r2SCAN meta-GGA predicts that the sodium neodymium osmium oxide NaNd₂OsO₆ [P2₁/c] (remark: without LO-TO splitting) has a highest-frequency Γ mode without LO–TO splitting of 706 cm^-1.
r2SCAN+rVV10 predicts that CaYCuTeSe₂ [Cmcm] (remark: without LO-TO splitting) has a highest-frequency Γ mode without LO–TO splitting of 217 cm^-1.
r2SCAN+rVV10 gives C₁₄H₁₆Ag₂F₆N₆O₈S₂ [C2/m] (remark: without LO-TO splitting) a highest-frequency Γ mode without LO–TO splitting of 3663 cm^-1.
r2SCAN+U predicts that ScCrTeO₆ [P3̄1c] (remark: without LO-TO splitting) has a highest-frequency Γ mode without LO–TO splitting of 749 cm^-1.